Computed values

According to RPBE//rev-vdW-DF2, the reaction CH3C(CH2)C(CH2)(CH3)O* → CH3C(CH)C(CH2)(CH3)O* + H* on Ru(0001) (remark: not checked against measurements) has a ΔE_rxn (species adsorbed separately) of -0.16 eV.
According to r²SCAN+rVV10//rev-vdW-DF2, the reaction Mo(acac)* + O* → Mo* + CH3C(O)2CHC(CH3)O* on Mo(321) (acac: acetylacetonate) (remark: this method puts whole depositions too far uphill) has a ΔE_rxn (species adsorbed separately) of 1.42 eV.